Calculated properties

According to r2SCAN+U, the (001) facet of MnO₁₁P₃Sr₂ (P2₁/c) (terminated by a half layer of O over a half layer of O and P) has a theoretical gap at face of 1.10 eV.
At the DFT-r2SCAN level, the (001) facet of arsenopyrite-type FeSSb (terminated by Sb over S) shows a theoretical gap at face of 0.00 eV.
According to DFT-r2SCAN, the (001) facet of monoclinic copper niobate (P2₁/c) (terminated by O over 2 O) has a theoretical gap at face of 1.05 eV.
At the DFT-r2SCAN level, the (111) facet of yttrium scandium chromium sulfide (Y₂ScCrS₆) (P2₁/c) (terminated by S over 3 S) shows a theoretical gap at face of 1.38 eV.
At the r2SCAN+U level, the (001) surface of SrV4O10 (P-1) (ending in O over 2 O, 2 O, O and 4 V) shows a theoretical gap at face of 1.05 eV.
According to r2SCAN+U, the (1-10) facet of strontium vanadium fluoride (SrVF₆) (P-1) (terminated by F over F and F) has a theoretical gap at face of 1.07 eV.
At the DFT-r2SCAN level, the (010) surface of Ca2RuO4 (Pbca) (ending in O over Ca) shows a theoretical gap at face of 0.56 eV.
According to DFT-r2SCAN, the (110) facet of wurtzite-stannite CdCu₂S₄Si (terminated by CdS over CuS) has a theoretical gap at face of 1.44 eV.
At the DFT-r2SCAN level, the (101) surface of Ba3Ti2S7 (I4/mmm) (ending in half a plane of Ba over S) shows a theoretical gap at face of 0.11 eV.
According to DFT-r2SCAN, the (110) facet of palladium dioxide (Pnnm) (terminated by O over O and 2 Pd) has a theoretical gap at face of 0.00 eV.
According to DFT-r2SCAN, the (10-11) facet of rhombohedral perovskite lanthanum gallate (terminated by a half layer of LaO over O) has a theoretical gap at face of 3.85 eV.
At the r2SCAN+U level, the (001) facet of zinc iron aluminum oxide (ZnFeAlO₄) (Imma) (terminated by a half layer of Al₂O₄ over Zn) shows a theoretical gap at face of 1.25 eV.
At the DFT-r2SCAN level, the (102) facet of zinc silicon nitride (I-42d) (terminated by N over Zn₂Si₂N₂) shows a theoretical gap at face of 2.06 eV.
At the DFT-r2SCAN level, the (100) surface of Hf3Sn2S8 (C2/m) (ending in Sn over 4 S) shows a theoretical gap at face of 0.88 eV.
At the DFT-r2SCAN level, the (100) facet of CGaN₅Sr₄ (P2₁/c) (terminated by N over C) shows a theoretical gap at face of 1.91 eV.
According to r2SCAN+rVV10, the (010) facet of indium monoselenide (Pnnm) (terminated by Se over In) has a theoretical gap at face of 0.88 eV.
According to r2SCAN+rVV10, the (103) facet of barium platinum sulfide (Ba₃PtS₂) (Immm) (terminated by Ba₃PtS₂ over Ba₃PtS₂) has a theoretical gap at face of 2.31 eV.
According to r2SCAN+U, the (201) surface of Zr2MoO6 (P-1) (ending in Zr2MoO6 over Zr2MoO6) has a theoretical gap at face of 1.08 eV.
At the DFT-r2SCAN level, the (101) facet of strontium manganese arsenide (SrMn₂As₂) (I4/mmm) (terminated by As over Mn) shows a theoretical gap at face of 0.42 eV.
According to DFT-r2SCAN, the (110) surface of MgO2 (Pa-3) (ending in O over Mg2O2) has a theoretical gap at face of 3.30 eV.
According to r2SCAN+rVV10, the (100) facet of Ruddlesden-Popper Ba₄S₁₀Zr₃ (I4/mmm) (terminated by Ba4S10Zr3 over Ba4S10Zr3) has a theoretical gap at face of 0.33 eV.
According to DFT-r2SCAN, the (20-1) facet of calcium copper fluoride (Ca₂CuF₈) (C2/m) (terminated by F over F and Ca) (remark: The electron affinity lies outside the usual range, so it may be wrong) has a theoretical gap at face of 0.24 eV.
At the r2SCAN+U level, the (001) facet of lithium manganese oxide (C2/m) (terminated by a half layer of Mn over Li) shows a theoretical gap at face of 0.79 eV.
According to r2SCAN+rVV10, the (110) facet of spinel MgSe₄Tm₂ (terminated by a half layer of Tm over Se) (remark: 4f levels left out) has a theoretical gap at face of 0.87 eV.